PET-OMat-S (machine-learned potential) gives Sc6P2As3Sb in C2/m a volume of 21 Å³ per atom.

PBEsol gives a (110) film of ScPt₂In (thickness ~9 Å, Mg replacing the outermost In atoms) a work function of 4.0 eV.

optPBE-vdW predicts that the (11-20) surface of Cs3GaF6 in R-3 (13.4 Å film) has an ionization potential of 6.9 eV.

PBEsol gives the Ga_Si defect in δ-FeAl₃Si₂ in No. 60 (1 out of 8) a density of states within about 0.4 eV of the Fermi level of 0.278 states/eV per atom.

HSE06 predicts that AuCu₄Mg₂Zn₂ in No. 44 has a volume of 15 Å³ per atom.

HSE06 predicts that a neutral Ge-on-Te antisite in Cu2CdGeS2Te2 in Fmm2 (32-atom cell) has a calculated widest gap near the Fermi level of 0.554 eV and a calculated gap between filled and empty levels of 0.554 eV.

HSE06 predicts that the neutral v_W defect (site 3 of 3) in VW₅N₆ in No. 187 (vs. pure elements, 48 atoms/cell) (remark: doubtful: it includes the strain energy of another functional's geometry) has a defect formation energy of -1.6 eV.

HSE06 gives Sc6Ru5 in Immm a volume of 18 Å³ per atom.